Computed values

When bis(cyclopentadienyl)cobalt adsorbed on a full inhibitor layer of bis(dimethylamino)dimethylsilane (bound by SiMe2(NMe2)2 + H* → SiC4H12N* + C2H7N; 0.7 per nm²) on SiOCH model surface of methylated a-SiO$_{2}$ (2.8 Si-CH$_{3}$/nm², 1.4 OH/nm²) (1.45 nm² periodic slab, gas held at 10 Pa) is calculated with transition-state theory on HSE06-D3(BJ)//r2SCAN+rVV10 (remark: not checked against measurements; one patch of a glass that a learned potential made; the slab may have a lower form; with estimated vibrations), the log10 of the equilibrium fractional coverage by the intact molecule, ignoring reactions (250 °C) is -6.5.